Computed values

DFT (PBEsol) predicts that tetragonal SrC2 [#139] has a calculated Eg^dir of 2.269 eV. AM05 predicts that NbTi5C6 [P-3m1] (remark: doubtful: it includes the strain energy of another functional's geometry) has a heat of formation of -0.82 eV atom⁻¹.